Simulation summary

Compound; Case; Functional; Remark; Electronic adsorption energy ΔE_ads, exothermic negative [eV]
HNMe2 adsorbed on α-cristobalite SiO2(101) with 4.9 single silanols per nm²; adsorbed without dissociation, 0.61/nm²; r²SCAN+rVV10; this method missed its lab check; -0.89